Formula  Case  Functional  Remark  Result
antipolar Pbca HfO2 (210) slab in vacuum (8 cation layers)  pristine surface, indexed using lattice parameters 10.0, 5.2 and 5.0 Å  r2SCAN+rVV10  not checked against measurements  avg. bond length (cation layer no. 1 from the surface, top/bottom avg.) 2.061 angstrom; avg. bond length (cation layer no. 2 from the surface, top/bottom avg.) 2.128 angstrom; avg. bond length (cation layer no. 3 from the surface, top/bottom avg.) 2.127 angstrom; avg. bond length (cation layer no. 4 from the surface, top/bottom avg.) 2.132 angstrom
free-standing (001) slab of polar orthorhombic (Pca21) ZrO2 with 6 cation layers  polar axis c, with 2 × (OH⁻ added on the positive face and H⁺ added on the negative face) per 27 Å² cell, faces named by its polarization as cut  r2SCAN+rVV10  not checked against measurements; the film left that phase as it relaxed, and what it became depends on the search  average bond length in cation layer 1 from the positive polar surface 2.124 angstrom; average bond length in cation layer 2 from the positive polar surface 2.139 angstrom; average bond length in cation layer 3 from the positive polar surface 2.142 angstrom; average bond length in cation layer 4 from the positive polar surface 2.142 angstrom; average bond length in cation layer 5 from the positive polar surface 2.139 angstrom; average bond length in cation layer 6 from the positive polar surface 2.124 angstrom